First-principles data

a free-standing (001) film of 6 cation layers cut from monoclinic (P21/c) ZrO2, 2×1 cell, bare, doped with 1 Hf for Zr per 54 Å² cell, dopants in the second cation layer | PBEsol on r2SCAN+rVV10 geometries (remark: the same calculation in r2SCAN+rVV10 missed its lab check) | segregation energy from the film's middle (negative if favorable): -0.021 eV per Hf